Calculated properties

Q: What does ωB97X-D3(BJ) give for the gas-phase protolysis TiCl4 + PH3 → Ti(PH2)Cl3 + HCl?
A: The length of the newly formed Ti–P bond in the first product is 2.38 angstrom, the first-product Mayer bond order for the newly created Ti–P bond is 1.14, the q_Hirshfeld(Ti) in product 1 is 0.38 e, the new H–Cl bond length in the second product is 1.28 angstrom and the MBO(H–Cl) for the new bond in the second product is 0.99.